DFT results

When Ga3Al2PSb4 [R3m] is calculated with SevenNet-l3i5 (machine-learned potential), the volume is 27.8 Å³/atom.